Within r²SCAN+D3(BJ), AsGa4In3P6 (space group R3m, #160) (-1.5% biaxial strain in the (0001) plane) is found to have an atomic volume of 22 Å^3/atom.
Within r²SCAN, C3Hf2NV2 (space group Pmmm, #47) is found to have an atomic volume of 11 Å^3/atom.
BaMgO8Si2Sr2 (space group P-3m1, #164) was studied in r²SCAN, where its atomic volume equals 13 Å^3/atom.
GePd2Pt2 (space group Pm, #6) was studied in PBEsol, where its atomic volume equals 16 Å^3/atom.